BaZn (space group Pm-3m, No. 221) by MACE-MPA-0 (machine-learned potential) => volume 34.6 Å^3/atom
VTiB2 (space group Amm2), at 10 GPa by r2SCAN+rVV10 => calculated energy band gap 0.00 eV
Ni4InGe3 (space group Im-3m, No. 229), in the Ni4AlGe3 lattice by r2SCAN meta-GGA => D(E) averaged from about 0.2 eV below to about 0.2 eV above EF 0.374 states/eV per atom, largest on-site spin moment 0.000 μB
SnSi4C5 (space group P3m1) by GFN1-xTB (tight binding) => directional harmonic mean hole mass ⟨1/mh*⟩⁻¹ 1.170 mₑ
LiBSe2 (space group I-42d, No. 122) by HSE06 hybrid DFT => formation energy from the elements -0.65 eV atom⁻¹
Nb2W3Mo4 (space group P-3m1, No. 164), (0001)-plane biaxial strain: +1%, cell clamped out of plane by DFT (PBEsol) => D(E) averaged from about 0.2 eV below to about 0.2 eV above EF 0.502 states/eV per atom, elastic strain energy 5.911 meV per atom, average in-plane stress (σxx + σyy)/2 (tensile > 0) 5.791 GPa
In7P2As3Sb2 (space group R3m, No. 160), ε_[1-100] = -1.5%, uniaxial by r2SCAN meta-GGA (remark: without LO-TO splitting) => maximum zone-center phonon frequency (no LO-TO splitting) 316 1/cm
Zr2C (space group P-31m) by r2SCAN meta-GGA => D(E) averaged from about 0.2 eV below to about 0.2 eV above EF 0.958 states/eV per atom
NiAgCu2 (space group P4mm, No. 99) by r2SCAN meta-GGA => formation energy from the elements 0.14 eV atom⁻¹
Ba3Mg2CdO6 (space group C2, No. 5) by optPBE-vdW (remark: doubtful) => directional harmonic mean hole mass ⟨1/mh*⟩⁻¹ 3.615 mₑ
MnOsAl (space group P4/nmm, No. 129), ε_[100] = +1%, uniaxial by HSE06 hybrid DFT => volume 12.5 Å^3/atom
Mg2HgO3 (space group R-3m) by DFT (PBEsol) => conduction-band effective mass 0.38 mₑ
Pd5Ni (space group P4/mmm, No. 123) by EAM (force field) (remark: without LO-TO splitting) => maximum zone-center phonon frequency (no LO-TO splitting) 236 1/cm
Ga2Se3 (space group I4_1md, No. 109), ε_biax = +1.2% in the (001) plane by evGW0@r2SCAN => calculated lowest direct bandgap 3.328 eV [expt.: unstrained Ga2Se3 (α, sphalerite, F-43m): smallest direct gap = 2.1 eV]
Cd3Hg5S6Se2 (space group P3m1, No. 156) by PBEsol+D3(BJ) (remark: doubtful: it includes the strain energy of another functional's geometry) => formation energy from the elements -0.36 eV atom⁻¹
W5Nb4 (space group C2/m, No. 12) by MACE-MPA-0 (machine-learned potential) => bulk modulus B0 278 GPa